DFT results

CoCuAuNi₂ (P4mm), +1.6% biaxial strain in the (001) plane; HSE06 hybrid DFT; computed band gap 0.00 eV
Fe₂Co (P-3m1); HSE12s; computed band gap 0.00 eV
Re₅Ga (Cmmm); HSE06 hybrid DFT; computed band gap 0.00 eV
Ru₃As (Pm-3n); PBEsol+SOC; computed band gap 0.00 eV
U₂NiZnSn₂ (P-6m2), +3% biaxial strain in the (0001) plane; DFT (PBEsol); computed band gap 0.00 eV
LuBiC₃N₆ (R3), -2% biaxial strain in the (0001) plane; optB88-vdW; computed band gap 2.70 eV
C₈H₅BrN₄ (P-1), at 3 GPa; HSE06+D3(BJ); computed band gap 3.51 eV
CSi₅ (R32), +0.5% biaxial strain in the (0001) plane; PBEsol0; computed band gap 1.45 eV
C₇H₅Br₂NO₂ (P-1); r2SCAN+D3(BJ); computed band gap 2.90 eV
CoCuAl2 (I4/mmm), +1% uniaxial strain along [110]; WC; computed band gap 0.00 eV
SrCa2In2As4 (P1), Cm order; HSE06 hybrid DFT; computed band gap 0.90 eV
AuAgC₄N₄ (P2/c); HSE06 hybrid DFT; computed band gap 3.90 eV